Simulation summary

La6Mg2FeCo (space group R3m) | r2SCAN | resistivity times mean free path along worst axis: 18.6 ×10⁻¹⁶ Ω m²
Y3BiSe2 (space group P-3m1) | r2SCAN+rVV10 | resistivity times mean free path along worst axis: 36.0 ×10⁻¹⁶ Ω m²